Calculated properties

Q: What does DFT (PBEsol) give for a (100)-oriented film of ScNiSn (about 10 Å thick, with In for the outermost Sn)?
A: The theoretical bandgap is 0.00 eV.

Task: estimate the TM result for RuRh₂Pt (I4̄m2).
Answer: theoretical bandgap 0.00 eV

Task: estimate the r2SCAN meta-GGA result for Pt5Al (P4/mmm).
Answer: theoretical bandgap 0.00 eV

Q: What does BEEF-vdW give for the (010) surface of Zr2Ta3Ge4 (P21/c) (6.9 Å film)?
A: The theoretical bandgap is 0.00 eV.

Task: estimate the r2SCAN meta-GGA result for a (110) film of LaO (about 10 Å thick, with Er for the outermost La).
Answer: theoretical bandgap 0.00 eV

Q: What does HSE12s give for the (100) surface of LaRu2Ge2 (I4/mmm) (4.3 Å film)?
A: The theoretical bandgap is 0.00 eV.

Q: What does DFT (PBEsol) give for SrPtZn (Pnma)?
A: The theoretical bandgap is 0.00 eV.

Task: estimate the MS-B86bl result for a (100)-oriented film of LaAuInGa₂ (about 9 Å thick ({100} on the underlying tetragonal axes), with Sn for the outermost Ga).
Answer: theoretical bandgap 0.00 eV